Computed values

When a FeB-type titanium monosilicide(100) slab in Pnma, #62 (16.1 Å thin film) is calculated with PBE (remark: doubtful: it includes the strain energy of another functional's geometry), the surface energy σ is 2.38 J m-2.